{"formula": "a-InGaZnO4 (cooling rate 270 K/ps)", "case": "Ga atom (bonded to 4 O; 3.41 Å from the defect) at an O vacancy (charge 0; the missing O was bonded to 1 In, 1 Ga and 2 Zn; nearest metals Ga at 1.7 Å, In at 1.8 Å, Zn at 2.5 Å, Zn at 2.6 Å and Ga at 3.4 Å)", "xc": "DFT (r2SCAN)", "remark": "not checked against measurements; a learned potential made the glass; with the core hole its sign may differ", "Ga 1s XPS binding energy shift (initial-state approximation) referenced to the mean of all Ga sites in the defect-free film [eV]": 0.46, "Ga 1s binding energy shift in the initial-state approximation, relative to the same atom without the defect [eV]": -0.05}
{"formula": "Ga2O3 in the amorphous state", "case": "Ga atom (bonded to 4 O; 4.00 Å from the defect) at an O vacancy (charge 0; the missing O was bonded to 3 Ga; nearest metals Ga at 1.2 Å, Ga at 1.9 Å, Ga at 2.5 Å, Ga at 3.3 Å and Ga at 3.4 Å)", "xc": "DFT (r2SCAN)", "remark": "not checked against measurements; a learned potential made the glass; includes a lasting rearrangement of the glass; with the core hole its sign may differ", "Ga 1s XPS binding energy shift (initial-state approximation) referenced to the mean of all Ga sites in the defect-free film [eV]": 0.17, "Ga 1s binding energy shift in the initial-state approximation, relative to the same atom without the defect [eV]": 0.21}